| Crystal | Space group | System | Method | Result |
|---|---|---|---|---|
| Ba2TiO4 | P21/c | Ca substituting for Ba (8-fold site), 1 in 8 | HSE06 | lattice parameter a 6.094 Å; cell length b 7.618 Å; length of lattice vector c 11.88 Å; ⟨dNN⟩ (dopant site, 8-fold coordination) 2.710 Å; per-atom volume change ΔV/V0 -2.860 % |
| Ca2Mg3La(101) | P4/mmm, tetragonal | t_film = 11.1 Å | r2SCAN | mean nearest-neighbour distance 3.384 Å; slab thickness between the outermost nuclei 9.729 Å; smallest interatomic separation 3.306 Å |
| LaSe2 (lanthanum diselenide) | P2_1/c, monoclinic | - | HISS+SOC | computed direct band gap 1.549 eV |
| WMoIr3Co3 | P-6m2, hexagonal | - | PBEsol | lattice parameter a 5.345 Å; length of lattice vector c 4.176 Å |
| Co5Ge3 | Cmmm | neutral Co-on-Ge antisite (10-fold site), 32-atom cell | r2SCAN | DOS near EF (about ±0.4 eV) 0.654 states/eV per atom; spin polarisation near the Fermi level -19.09 %; net spin magnetisation per cell 13.15 Bohr magnetons; largest local magnetic moment (spin contribution) 2.006 Bohr magnetons |
| BaMgPdAl | R3m, rhombohedral | - | HSE12s | computed Eg 0.00 eV |
| Ba2RuRhGe2 | P-4m2, tetragonal | platinum dopant on a rhodium site, 1/4 substitution | LDA | DOS near EF (about ±0.4 eV) 0.601 states/eV per atom |
| ZnCdSn2Sb4 | I-4, tetragonal | - | WC | enthalpy of formation 0.05 eV atom⁻¹ |
| Nb4SiBi2 | - | (100) slab, approximately 10 Å thick, indexed in the ordered unit cell, with Ta on the outermost Nb sites | PBEsol | computed Eg 0.00 eV |
| ScGaAl | - | (001) slab, approximately 8 Å thick, indexed in the ordered unit cell, with Ge on the outermost Ga sites | HSE06 | work function Φ 3.13 eV |
| CsCeS2 | R-3m, rhombohedral | selenium dopant on a sulfur site, 1/14 substitution | r2SCAN | net spin magnetisation per cell 7 Bohr magnetons; largest local magnetic moment (spin contribution) 0.982 Bohr magnetons |
| Sr2Ti3O8 | C2/m, monoclinic | - | PBEsol | computed largest energy gap near the Fermi level 2.855 eV; computed ε(lowest unoccupied) − ε(highest occupied) 2.855 eV |